compound	symmetry	functional	remark	formation energy referenced to the Pna21 phases of MgSiAs2 and ZnSiAs2 [meV per atom]
Mg3ZnSi4As8	P1	HSE06	doubtful: it includes the strain energy of another functional's geometry	5.810